DFT results

Formula	Symmetry	Case	Theory	Remark	Result
Rh2In3	P-3m1	-	DFT-r2SCAN	-	formation energy -0.5 eV atom⁻¹
monoclinic AgInGeTe2S2	C2	-	DFT (LDA)	doubtful: it includes the strain energy of another functional's geometry	energy relative to the composition-weighted average of AgInGeS4 and AgInGeTe4 in their I-4 forms 10.43 meV atom⁻¹
GaPSiSe	P3m1	-	PET-OMat-S+D3(BJ) (machine-learned potential)	-	mean atomic volume 22 Å^3/atom
monoclinic In5GaAs2Sb4	C2	+4.5% biaxial strain in the (001) plane, other dimensions held	SOGGA	without LO-TO splitting	ω_max(Γ) 191 cm⁻¹
LaTi2SnC	P4/mmm	-	r²SCAN+SOC	-	maximum local spin moment 1.014 μ_B; largest single-atom μ_orb (magnitude) 0.032 μ_B
monoclinic lithium copper oxide (Li5CuO4)	C2/m	-1% biaxial strain in the (100) plane	DFT-r2SCAN	-	wavenumber of the lowest-lying optical phonon at the Brillouin zone centre (negative if imaginary) 253.2 cm⁻¹
tetragonal beryllium cadmium oxide (BeCdO2)	P-4m2	-	PBEsol+D3(BJ)-ATM	-	mean atomic volume 10 Å^3/atom
Ba2MgF6	I4/mmm	+0.75% biaxial strain in the (001) plane	PET-MAD-S 1.6+D3(BJ) (machine-learned potential)	-	mean atomic volume 15 Å^3/atom
HfZr2Se3Te3	P3m1	at 1.5 GPa	HSE06+D3(BJ)	-	calculated band gap 0.0 eV
tetragonal intermetallic AuAg4	I4/m	at 2.5 GPa	DFT-HSE06	without LO-TO splitting	ω_max(Γ) 152 cm⁻¹
cubic magnesium peroxide	Pa-3	-	PET-MAD-S 1.6 (machine-learned potential)	-	κl,avg (300 K) 35.39 W/m-K; average lattice thermal conductivity of the isotopically pure crystal at room temperature 37.48 W/m-K
rhombohedral Pb2GeSi2	R-3m	on the lattice of Sn2GeSi2	TM	doubtful: a control may not isolate what it is meant to, or may not be quite as described	average DOS within approximately ±0.2 eV of the Fermi level 0.263 states/eV per atom
orthorhombic barium calcium sulfide (BaCa2S3)	Immm	-	DFT-r2SCAN	-	direction-averaged hole mass mh (harmonic mean) 0.757 m0
In2AlAs2P	Cm	-	DFT-PBEsol	-	formation energy -0.3 eV atom⁻¹
Mg2CdZnO4	P4mm	-3% biaxial strain in the (001) plane	DFT-HSE06	-	calculated band gap 1.7 eV
Sc2YAl2N5	R3m	-	SevenNet-0+D3(BJ) (machine-learned potential)	-	bulk modulus K 241 GPa
orthorhombic KAu2PSe4	I222	at 6 GPa	DFT-r2SCAN	without LO-TO splitting	ω_max(Γ) 435 cm⁻¹
In5GaS8	I-4	-	DFT-r2SCAN	-	average DOS within approximately ±0.4 eV of the Fermi level 0.250 states/eV per atom
tetragonal intermetallic Ti4IrZn	P4/mmm	-	DFT-PBEsol	without LO-TO splitting	ω_max(Γ) 332 cm⁻¹
monoclinic intermetallic PdAu4Sn	C2/m	+2.25% biaxial strain in the (010) plane, other dimensions held	DFT-PBEsol	without LO-TO splitting	ω_max(Γ) 130 cm⁻¹
tetragonal tantalum molybdenum aluminum nitride (Ta2MoAlN2)	P4/nmm	-	DFT-r2SCAN	-	phonon contribution to the basal-plane electrical resistivity at room temperature 16.70 micro-ohm cm; e-ph resistivity at room temperature (I ∥ c) 465.2 micro-ohm cm; electron-phonon coupling constant λ 0.581; electronic MFP λe (T = 300 K) 10.03 nm
monoclinic cesium rubidium tin oxide (CsRbSn2O3)	C2	on the lattice of CsKSn2O3	DFT-r2SCAN	-	mean NN distance 2.345 Å; average of the 6 shortest interatomic distances from the Rb site 3.069 Å
monoclinic tin selenide (Sn2Se5)	C2/m	-	DFT-HSE06	-	calculated direct gap Eg,dir 1.458 eV
ZrTiTe4	P2/m	-	LDA+SOC	doubtful	average DOS within approximately ±0.2 eV of the Fermi level 0.429 states/eV per atom